Calculated properties

According to MACE-MPA-0 (machine-learned potential), trigonal ReS₃TeW (P3m1) (remark: doubtful: it includes the strain energy of another functional's geometry) has an energy of formation of -0.32 eV per atom.
According to DFT (PBEsol), rhombohedral GaMo₃SnZr₃ (R3) (uniaxial [1-100] strain of +2.25%, laterally clamped) has a mean distance to the nearest neighbour of 2.658 Å, a shortest distance from Sn to its first shell of neighbours of 2.877 Å and a longest distance from Sn to its first shell of neighbours of 3.034 Å.
According to DFT (PBEsol), B2 NiTi (Pm-3m) has an energy of formation of -0.36 eV per atom. In the lab, it shows a formation enthalpy of -15.9 kcal/mol (CsCl type, 298 K).
At the rev-vdW-DF2 level, AlB5N6 (P-62m) shows a mean electron mass of 1.00 electron masses.
At the DFT (PBE) level, a 2D sheet of Mg₂SSe₆Si (biaxial strain ε∥ = -0.75%) (remark: doubtful: the cells may differ in a second way, such as a distortion that only some of them made, so their differences needn't come from the stated change) shows an ionization potential of 5.91 eV.
At the DFT-LDA level, rhombohedral AlClLiP (R3m) shows a density of states within about 0.2 eV of the Fermi level of 0.407 states/eV per atom and a mean Fermi velocity of 2.372 10⁵ m/s.
According to DFT (PBEsol), cubic GaPt₇ (Fm-3m) has a Poisson's ratio (Hill average) of 0.377, a longitudinal speed of sound in a polycrystal of 4.279 km/s, a transverse speed of sound in a polycrystal of 1.901 km/s and an elastic Debye temperature of 259.6 K.
According to DFT (PBEsol), AgCu3Co2Sn2 (Amm2) has a density of states within about 0.2 eV of the Fermi level of 0.717 states/eV per atom, a spin polarisation near the Fermi level of -32.85 % and a largest spin moment on one atom of 0.843 μB.
According to r2SCAN meta-GGA, rhombohedral PbSe₂Zn (R-3m) has a volume of 23.7 Å³ per atom.
At the r2SCAN meta-GGA level, rhombohedral FePd (R-3m) (collinear AFM, moments changing sign from one (11-20) plane to the next) (remark: doubtful: it includes the strain energy of another functional's geometry) shows an energy relative to the ferromagnetic start of 269.9 meV per Fe atom.
According to WC, MgZnSeTe (Pmm2) (+1% biaxial strain in the (001) plane) has a volume of 28.3 Å³ per atom.
According to PET-OMat-S (machine-learned potential), a 2D sheet of CdCl₆Ti (remark: without LO-TO splitting) has a top optical phonon of 349 cm⁻¹.
At the PET-MAD-S 1.6 (machine-learned potential) level, monoclinic MoN₂Nb (Cm) (+2% (001) biaxial strain) shows an energy relative to the unstrained cell of 15.49 meV/atom and a mean in-plane stress, positive in tension of 11.89 GPa.
According to RPBE, rhombohedral ordered ScGa₀.₅Al₀.₅O₃ (R3) (remark: doubtful) has a hole mass (harmonic mean over directions) of 1.270 m_e.
At the PBE0@PBE level, tetragonal MgO₂Pb (P4mm) shows a calculated band gap of 3.37 eV.
At the PET-OMat-S (machine-learned potential) level, trigonal AsNY₂ (P3m1) shows a lowest optical phonon at the zone centre (negative if imaginary) of 66.14 cm⁻¹.